Calculated properties

| Formula | Space group | System | Functional | Remark | Result |
|---|---|---|---|---|---|
| monoclinic GeO2 | No. 15 | temperature: 300 | HSE06 | - | HSE06-BTE ratio of four-phonon to total scattering for heat-conducting modes at T = 300 K 48.0 %; phonon mean free path at 50% cumulative lattice thermal conductivity at 300 K (BTE, HSE06) 3.5 nm |
| orthorhombic (ClF4)(BF4) | No. 38 | - | HSE06 | - | computed band gap 4.35 eV |
| BeSnSb2 | I-42d | - | HSE06+D3 | - | computed band gap 0.47 eV |
| AlTi4N3 MAX phase (10-10) | - | - | GGA-PBEsol | - | work function Φ 3.56 eV |
| Lu2ZrN3 | P-3m1 | - | r²SCAN | - | volume 12.8 Å³ per atom |
| Zr3GeO | Cmcm | (010) surface | r²SCAN | - | work function Φ 3.51 eV |
| orthorhombic Ca2Ru2O7 | No. 46 | - | r²SCAN | without LO-TO splitting | highest-frequency Γ mode without LO–TO splitting 820 cm^-1 |
| cubic Y8Rh7 | No. 221 | - | r²SCAN | - | ρ_calc 7.46 g/cm^3; formation energy with respect to competing phases 29 meV per atom; cohesive energy (E_coh) 5.54 eV per atom; total density of states (TDOS) at E_F 0.54 per eV per atom |
| TlLaS2 | R-3m | - | r²SCAN+rVV10 | - | total magnetic moment per atom 0.00 μ_B/atom |
| CaRe2N4 | Pnnm | - | r²SCAN | - | enthalpy of formation -0.64 eV per atom |
| orthorhombic Ag3PSe4 | No. 18 | - | r²SCAN+rVV10 | - | enthalpy of formation -0.11 eV per atom |
| hexagonal CaGaC3 | No. 194 | - | r²SCAN | - | volume 13.9 Å³ per atom |